First-principles data

Q: What does r²SCAN give for a Ga atom (neighbours O at 1.80, 1.82 and 1.95 Å; H at 1.59 Å; nearest metal Zn at 3.00 Å; 1.59 Å from the defect) at an O vacancy holding one H (charge -1; as H on metal; the missing O was bonded to 1 Ga and 2 Zn; nearest metals Ga at 1.8 Å, Zn at 2.1 Å, Zn at 2.6 Å, In at 2.9 Å and Ga at 3.1 Å) in low-density non-crystalline InGaZnO4 (mass density 5.53 g/cm³) (remark: such values missed their lab check; a learned potential made the glass; the structure isn't a minimum in HSE06; it may ionize in a larger cell; metals trap two of the electrons, and in HSE06 such forms are almost never as stable as charge +1; includes a lasting rearrangement of the glass)?
A: The ⁷¹Ga quadrupole coupling constant (C_Q) is 17.6 MHz and the quadrupole asymmetry parameter η is 0.28.

Task: estimate the LAK on r2SCAN geometries result for a Ga atom (bonded to 4 O at 1.76 to 1.91 Å) in amorphous Ga2O3 (defect-free, quenched sample 3) (remark: such values missed their lab check; a learned potential made the glass).
Answer: ⁷¹Ga quadrupole coupling constant (C_Q) 20.3 MHz

Task: estimate the LAK on r2SCAN geometries result for a Ga atom (neighbours O at 1.81, 1.82 and 1.88 Å; H at 1.66 Å; nearest metal Ga at 3.01 Å; 1.66 Å from the defect) at an O vacancy holding two H (charge +2; as one H on metal and a hydroxyl; the missing O was bonded to 2 In and 1 Ga; nearest metals Ga at 1.9 Å, In at 2.3 Å, In at 2.3 Å, Ga at 3.6 Å and In at 3.7 Å) in amorphous In-Ga oxide (In:Ga = 1:1) (remark: such values missed their lab check; a learned potential made the glass).
Answer: ⁷¹Ga quadrupole coupling constant (C_Q) -15.6 MHz and quadrupole asymmetry parameter η 0.50

Q: What does LAK on r2SCAN geometries give for a Ga atom (bonded to 4 O at 1.83 to 1.86 Å) in amorphous oxide with a metal composition of In:Ga:Zn = 1:1:2 (quenched, defect-free, sample ID 6) (remark: such values missed their lab check; a learned potential made the glass)?
A: The ⁷¹Ga quadrupole coupling constant (C_Q) is -13.9 MHz.

Q: What does LAK on r2SCAN geometries give for a Ga atom (bonded to 4 O; 3.50 Å from the defect) at interstitial H (charge -1; as a hydroxyl; nearest metals Ga at 2.3 Å, Ga at 2.4 Å, Ga at 2.4 Å, Ga at 2.9 Å and Ga at 3.0 Å) in amorphous gallium-zinc oxide (5:1 Ga:Zn) (remark: such values missed their lab check; a learned potential made the glass; metals trap two of the electrons, and in HSE06 such forms are almost never as stable as charge +1)?
A: The ⁷¹Ga quadrupole coupling constant (C_Q) is 33.9 MHz.

Task: estimate the LAK on r2SCAN geometries result for a Ga atom (bonded to 4 O; 3.66 Å from the defect) at an O vacancy holding one H (charge -1; as H on metal; the missing O was bonded to 1 In, 1 Ga and 2 Zn; nearest metals Ga at 1.5 Å, Zn at 1.9 Å, Zn at 2.6 Å, In at 2.7 Å and Ga at 3.6 Å) in amorphous oxide with a metal composition of In:Ga:Zn = 1:3:2 (remark: such values missed their lab check; a learned potential made the glass; it may ionize in a larger cell; metals trap two of the electrons, and in HSE06 such forms are almost never as stable as charge +1).
Answer: ⁷¹Ga quadrupole coupling constant (C_Q) -18.9 MHz

Task: estimate the r²SCAN result for a Ga atom (bonded to 4 O; to 5 O without the defect; 2.45 Å from the defect) at an O vacancy (charge +2; the missing O was bonded to 3 In and 1 Ga; nearest metals In at 2.2 Å, In at 2.3 Å, In at 2.4 Å, Ga at 2.4 Å and In at 3.1 Å) in amorphous oxide with a metal composition of In:Ga:Zn = 4:1:1 (remark: such values missed their lab check; a learned potential made the glass).
Answer: ⁷¹Ga quadrupole coupling constant (C_Q) 10.5 MHz and quadrupole asymmetry parameter η 0.88

Task: estimate the HSE06 on r2SCAN geometries result for a Ga atom (bonded to 5 O; 3.54 Å from the defect) at interstitial H (charge -1; as a hydroxyl; nearest metals In at 2.5 Å, In at 2.6 Å, In at 2.6 Å, Ga at 2.9 Å and In at 3.0 Å) in amorphous oxide with a metal composition of In:Ga:Zn = 1:2:1 (remark: such values missed their lab check; a learned potential made the glass; it may ionize in a larger cell; metals trap two of the electrons, and in HSE06 such forms are almost never as stable as charge +1; includes a lasting rearrangement of the glass).
Answer: ⁷¹Ga quadrupole coupling constant (C_Q) -28.7 MHz

Task: estimate the r²SCAN result for a Ga atom (bonded to 5 O; 3.82 Å from the defect) at an O vacancy holding one H (charge +1; as H on metal; the missing O was bonded to 2 In and 1 Ga; nearest metals Ga at 1.6 Å, In at 2.1 Å, In at 2.9 Å, In at 3.1 Å and Ga at 3.2 Å) in amorphous oxide with a metal composition of In:Ga:Zn = 4:2:3 (remark: such values missed their lab check; a learned potential made the glass).
Answer: ⁷¹Ga quadrupole coupling constant (C_Q) -19.1 MHz and quadrupole asymmetry parameter η 0.66

Task: estimate the r²SCAN result for a Ga atom (bonded to 5 O; 2.44 Å from the defect) at interstitial H (charge -1; as H on metal; nearest metals Zn at 1.6 Å, Ga at 2.2 Å, Ga at 2.4 Å, Ga at 2.9 Å and Ga at 3.0 Å) in amorphous gallium-zinc oxide (1:1 Ga:Zn) (remark: such values missed their lab check; a learned potential made the glass; usually not the lowest form at this charge).
Answer: ⁷¹Ga quadrupole coupling constant (C_Q) 21.6 MHz and quadrupole asymmetry parameter η 0.49

Task: estimate the r2SCAN with semicore states result for a Ga atom (bonded to 4 O at 1.81 to 1.87 Å) in amorphous In-Ga-Zn oxide (In:Ga:Zn = 3:2:1) (defect-free, quenched sample 1) (remark: such values missed their lab check; a learned potential made the glass).
Answer: ⁷¹Ga quadrupole coupling constant (C_Q) -16.9 MHz

Q: What does r²SCAN give for a Ga atom (bonded to 4 O; 3.18 Å from the defect) at an O vacancy holding one H (charge +1; as H on metal; the missing O was bonded to 1 Ga and 2 Zn; nearest metals Ga at 1.9 Å, Zn at 2.0 Å, Zn at 2.3 Å, In at 3.0 Å and Ga at 3.4 Å) in amorphous oxide with a metal composition of In:Ga:Zn = 5:1:3 (remark: such values missed their lab check; a learned potential made the glass)?
A: The ⁷¹Ga quadrupole coupling constant (C_Q) is -12.2 MHz and the quadrupole asymmetry parameter η is 0.49.